Computed values

In the lab, Fe2As (P4/nmm) shows a = 3.634, c = 5.985 Å (Cu2Sb type). We ran GGA-PBEsol on tetragonal Fe2As (diiron arsenide) in P4/nmm, No. 129 and found that its length of lattice vector a is 3.571 Å, its c-axis lattice parameter is 5.778 Å, its density ρ is 8.412 g cm⁻³, its mean nearest-neighbour distance is 2.361 Å and its shortest interatomic distance d_min is 2.358 Å.
We ran GGA-PBEsol on a neutral Si vacancy defect (VSi) (site 1 of 3) in tetragonal GeSi5 in I-4m2, No. 119 (30-atom cell, Ge-rich) and found that its defect formation enthalpy ΔH_f is 3.62 eV.
When triclinic In5SbPAs3 in P1, No. 1 is calculated with GGA-PBEsol, the enthalpy of mixing ΔH_mix from the C2 end members In5P2As3 and In5Sb2As3 is 4.392 meV/atom.
When trigonal GaCCl in P-3m1, No. 164 is calculated with rev-vdW-DF2, the length of lattice vector a is 3.316 Å, the c-axis lattice parameter is 9.754 Å, the density ρ is 4.189 g cm⁻³, the mean nearest-neighbour distance is 2.015 Å and the mean interlayer d-spacing is 9.754 Å.